{"compound": "freestanding (100)-oriented HfO2 thin film 6 cation layers thick, cut from the ferroelectric orthorhombic Pca2_1 phase", "system": "polar axis along c, 1×2 cell, no passivation, 1 Hf replaced by Ba with 1 vacant O site(s) per 51 Å² cell, dopants in the middle layers", "method": "r²SCAN+rVV10", "remark": "not checked against measurements", "mean change on doping in the bond vectors of cation layer 1 (counted from the surface, mean of both faces) [Å]": 0.08, "mean change on doping in the bond vectors of cation layer 2 (counted from the surface, mean of both faces) [Å]": 0.16, "mean change on doping in the bond vectors of cation layer 3 (counted from the surface, mean of both faces) [Å]": 0.28}
{"compound": "slab model of the tetragonal HfO2 (101) surface (P42/nmc, free-standing, 6 cation layers)", "system": "indices on the 3.6×3.6×5.2 Å cell, (1×2) cell, no passivation, 2 Y_Hf and 1 V_O per 89 Å² supercell, dopants in the top cation layer", "method": "r²SCAN+rVV10", "remark": "not checked against measurements; the doped film is only metastable", "mean change on doping in the bond vectors of cation layer 1 (counted from the face near the dopants) [Å]": 0.51, "mean change on doping in the bond vectors of cation layer 2 (counted from the face near the dopants) [Å]": 0.32, "mean change on doping in the bond vectors of cation layer 3 (counted from the face near the dopants) [Å]": 0.21, "mean change on doping in the bond vectors of cation layer 4 (counted from the face near the dopants) [Å]": 0.14, "mean change on doping in the bond vectors of cation layer 5 (counted from the face near the dopants) [Å]": 0.12, "mean change on doping in the bond vectors of cation layer 6 (counted from the face near the dopants) [Å]": 0.12}